| crystal | system | theory | net Bader charge on Nb in the ground state [e] |
|---|---|---|---|
| baddeleyite-type HfO₂ | Nb–C defect pair (Nb_{Hf}–C_{O}), charge -1, on the O site with 4 Hf at 2.14 to 2.25 Å, atom: Nb with 1 C at 1.92 Å and 6 O at 2.03 to 2.28 Å, part of the defect | r2SCAN meta-GGA | 2.48 |